With r²SCAN+rVV10 + harmonic transition-state theory on rescaled r²SCAN geometries and vibrations, we obtain for diffusion of interstitial B in VSi₂ (space group P6₂22, no. 180) (least favorable direction for diffusion, contained in the (001) plane) (remark: not checked against measurements; most of the impurity would be trapped at vacancies, so a measured diffusivity would be lower; reaching this path from the most stable site may cost more) a log10 of the diffusion coefficient in m²/s at 100 °C of -38.8, a log10 of the diffusion coefficient in m²/s at 400 °C of -24.1, a log10 of the diffusion coefficient in m²/s at 800 °C of -17.4, an activation energy for diffusion from the Arrhenius slope at 400 °C of 2.44 eV and a log₁₀ of the diffusivity prefactor in m²/s at 400 °C of -5.9.
With PBEsol + harmonic transition-state theory on rescaled r²SCAN geometries and vibrations, we obtain for He migration by the interstitial mechanism in TaC (space group Fm-3m) (remark: not checked against measurements; the barrier differs much at the rougher settings that chose the path; most of the impurity would be trapped at vacancies, so a measured diffusivity would be lower) a log10 of the diffusion coefficient in m²/s at 100 °C of -15.3, a log10 of the diffusion coefficient in m²/s at 400 °C of -11.2, a log10 of the diffusion coefficient in m²/s at 800 °C of -9.3, an activation energy for diffusion from the Arrhenius slope at 400 °C of 0.69 eV and a log₁₀ of the diffusivity prefactor in m²/s at 400 °C of -6.1.